HfCu2CaS4 in No. 23, at 3 GPa
functional: r2SCAN
computed smallest direct gap: 0.928 eV

SiC2N4 in Pn-3m, +3.6% biaxial strain in the (111) plane, other dimensions held
functional: evGW@r2SCAN
remark: doubtful: the step to a band edge, which was taken from another method's bands, may not hold here
computed smallest direct gap: 7.234 eV

Cd3MgS2Te2 in Pm
functional: PBEsol
computed smallest direct gap: 0.240 eV

Al7PAs2Sb4 in No. 160
functional: evGW0@PBEsol
computed smallest direct gap: 1.120 eV

cubic diamond (C)
functional: HSE06
computed smallest direct gap: 7.000 eV
measured: smallest direct gap 7.3 eV (diamond)

Hg3Cd5S8 in No. 156, -0.8% biaxial strain in the (11-20) plane
functional: HSE06
computed smallest direct gap: 1.239 eV

Pb2GeF8 in No. 12
functional: GW (G₀W₀@PBEsol)
computed smallest direct gap: 7.451 eV

RaAgSF in P4/nmm, +1.5% uniaxial strain along [001]
functional: PBEsol
computed smallest direct gap: 1.193 eV

C5OsSe5 in No. 15
functional: GW (G₀W₀@r2SCAN)
computed smallest direct gap: 2.282 eV

cinnabar (HgS), +0.75% biaxial strain in the (11-20) plane
functional: r2SCANh
computed smallest direct gap: 2.600 eV
measured: unstrained HgS (α (cinnabar, hexagonal), P3121): band gap 2.0 eV

Sn3CdS4 in No. 166
functional: N12
computed smallest direct gap: 0.214 eV

B4P3As in No. 156, +3.6% shear strain between [11-20] and [1-100]
functional: PBEsol
computed smallest direct gap: 1.950 eV